DFT results

| Crystal | Space group | Case | Method | Remark | Result | experimental value |
|---|---|---|---|---|---|---|
| CaNbSbO6 | P-31c | at a temperature of 300 K | r2SCAN meta-GGA | - | frequency at 50% cumulative lattice thermal conductivity for 100 nm grains 82 cm⁻¹; frequency at 90% cumulative lattice thermal conductivity for 100 nm grains 227 cm⁻¹ | - |
| GeSiO4 | I-4 | - | r2SCAN meta-GGA | - | constant-volume temperature coefficient of the bandgap at 300 K -1.39 meV/K; electron-phonon zero-point renormalization of the band gap (fixed lattice) -826 meV; phonon-induced band gap shift at 300 K (fixed lattice, including zero-point motion) -1092 meV | - |
| BaCa(HPO4)2 | P2_1/c | at a temperature of 300 K | r2SCAN meta-GGA | - | force from third-order IFCs as % of that from second-order IFCs at classical thermal displacements 14; percent 4-phonon contribution to τ⁻¹ of heat-carrying phonons 19; wave-like tunneling share of κ_L in percent 35 | - |
| Sr6CaZr(BO3)6 | R-3 | p-type transport | HSE06 + spin-orbit coupling | The holes are so heavy that they may hop rather than move in bands, which the calculation assumes | Seebeck coefficient at 600 K and a carrier concentration of 1e+18 cm⁻³ 812 uV/K; Seebeck coefficient at 600 K and a carrier concentration of 1e+19 cm⁻³ 614 uV/K; Seebeck coefficient at 600 K and a carrier concentration of 1e+20 cm⁻³ 416 uV/K; Seebeck coefficient at 600 K and a carrier concentration of 1e+21 cm⁻³ 216 uV/K | - |
| hexavanadium tridecaoxide | Fmmm | - | r2SCAN meta-GGA | - | E_f -2.6 eV/atom | V6O13 (C2/m): formation enthalpy = -1062 kcal/mol (298 K) |
| Fe2Si | P-3m1 | - | r2SCAN meta-GGA | - | thermal expansion coefficient along the a axis at 300 K 10.2 ppm/°C; linear thermal expansion coefficient α_b at 300 K 10.2 ppm/°C; axial thermal expansivity α_c at 300 K 12.4 ppm/°C | - |
| GeV2O4F2 | Pnma | - | r2SCAN+U | - | d_NN(Ge–O) 1.74 angstrom; d_NN(V–F) 1.94 angstrom | - |
| In3PS3 | Pmn21 | - | r2SCAN and r2SCAN+rVV10 | signs depend on the cell's orientation | EO coefficient r51 -7.79 pm/V; EO coefficient r13 -2.87 pm/V; EO coefficient r23 2.75 pm/V; EO coefficient r42 2.56 pm/V; EO coefficient r33 -0.43 pm/V | - |